{"formula": "pristine cobalt (0001) substrate", "case": "surface Co atom (bonded to H and 9 Co; level with the adsorbate-free surface's top heavy atom; one of 2 alike) beside the adsorbed product of the step OMe* → H2C=O* + H* (earlier: OMe is adsorbed alone), at a coverage of 1.19/nm²", "xc": "r2SCAN ΔSCF on r2SCAN+rVV10 geometries", "remark": "the product may have lower forms; about the mean of a spin-split line", "ΔE_B(Co 2p3/2) relative to the substrate line [eV]": -0.09, "Co 2p3/2 BE shift from the substrate line (initial-state part only) [eV]": -0.08, "ΔBE_final(Co 2p3/2) vs. substrate peak [eV]": -0.01}